First-principles data

## RbNaMg2P2 (P4mm), As substituting for P (site 2 of 2), 12.5% As
HSE06 results
lattice constant a: 4.385 Å
lattice constant c: 7.930 Å
mean distance from the doped site to its 4 nearest neighbours: 2.668 Å
change in volume per atom: 0.687 %

## ZrSnS2Se2 (P-1), Bi substituting for Sn, 1 in 4
HSE06+D3(BJ) results
remark: doubtful: it includes the strain energy of another functional's geometry
substitution energy: 1.03 eV

## NbCrCN(11-20) surface (R3m), d_slab = 7.6 Å
HSE12s results
computed band gap: 0.00 eV

## Al2BeTe4 (I-4), neutral Al vacancy (site 2 of 2), 35-atom supercell
r2SCAN results
net spin moment of the cell: 1 μB
largest spin moment on one atom: 0.116 μB

## NiCoCa2N2 (Pmmm), Ir substituting for Co, 1 in every 4 substituted
SevenNet-l3i5 (machine-learned potential) results
substitution energy: 0.11 eV

## InSc2N(001) surface (Cmcm), d_slab = 11.2 Å
MS1 results
work function: 3.26 eV

## MnFePd3Ni3 (P4mm), Zn substituting for Mn, 1 in 4
r2SCAN results
density of states within about 0.4 eV of the Fermi level: 0.569 states/eV per atom
spin polarisation near the Fermi level: -46.35 %
net spin moment of the cell: 35.97 μB
largest spin moment on one atom: 3.938 μB

## Sr2Au3Ga6 (P31m), neutral Au interstitial, 33-atom cell
r2SCAN+SOC results
density of states within about 0.4 eV of the Fermi level: 0.375 states/eV per atom

## AgMgSr, (100)-cut slab, thickness ≈ 8 Å, indices referred to the ordered cell, Au substituted for the outermost Ag
HSE06 results
work function: 3.43 eV

## AlCo2Mn (P4/mmm), neutral Al vacancy, 32-atom supercell
PBEsol results
density of states within about 0.4 eV of the Fermi level: 0.902 states/eV per atom
spin polarisation near the Fermi level: 42.45 %
net spin moment of the cell: 30.37 μB
largest spin moment on one atom: 2.689 μB

## Pd5SnSe2, neutral Se-on-Sn antisite in a sheet, 32-atom cell
MS-PBEl results
computed gap between filled and empty levels: 0.000 eV

## MgSbSe3 (R-3)
rev-vdW-DF2 results
volume: 26.6 Å³/atom

## Ga2In2S3Te3, Se substituting for S (site 1 of 3) in a sheet, 1 in every 6 substituted
HSE06 results
remark: doubtful: it includes the strain energy of another functional's geometry
substitution energy: 0.04 eV

## D011 Al3Ni(001) surface, d_slab = 7.2 Å
PBEsol results
surface energy: 1.38 J/m2

## Al2O3 (C2/c)
HSEsol results
computed smallest direct gap: 6.442 eV
measured: Al2O3 (α, R-3c): band gap = 8.8 eV (300 K)

## TiTaZrHfO8 (P2)
r2SCAN results
density: 6.464 g/cm³
mean distance to the nearest neighbour: 2.006 Å
lattice constant a: 5.607 Å
lattice constant b: 5.603 Å
lattice constant c: 5.836 Å
β of the conventional cell: 118.6 °

## Ga2Cu2ScY(11-20) surface (P-3m1), d_slab = 6.4 Å
r2SCAN results
mean distance to the nearest neighbour: 2.588 Å
distance between the film's outermost nuclei: 4.461 Å
shortest distance between two atoms: 2.425 Å

## TiSi2 (P3212), Cd substituting for Ti, 1 in 9
r2SCAN+SOC results
remark: doubtful: it includes the strain energy of another functional's geometry
substitution energy: 3.80 eV

## KAsSeO6 (P312), (11-20) surface, 9.7 Å film
MS-B86bl results
ionization energy: 7.10 eV

## PtNi3Rh6Ir4 (P1)
LDA results
remark: doubtful: it includes the strain energy of another functional's geometry
energy of mixing from Ir2Rh3Pt2 and Ir2Rh3Ni2 in the C2/m structure: 3.549 meV/atom

## AsSe2 (C2/m)
vdW-DF2 results
computed smallest direct gap: 1.029 eV

## CaOCl (C2/m)
LDA results
remark: doubtful: it includes the strain energy of another functional's geometry
energy of formation: -2.47 eV/atom

## Zn2CuRu, (110)-cut slab, ca. 8 Å thick, outermost copper exchanged for palladium
HSE06 results
work function: 4.69 eV

## Ru3Ti5 (P4/mmm)
PBEsol results
lowest optical phonon at the zone centre (negative if imaginary): 86.00 cm⁻¹